[ωB97X-D3(BJ)] metathesis reaction ScH2Cl + BH3 → ScH3 + BH2Cl in the gas phase: Sc-H distance (new bond in the first product) = 1.82 Å, Sc-H Mayer bond order (new bond in the first product) = 0.96, Hirshfeld charge on the Sc in the first product = 0.73 e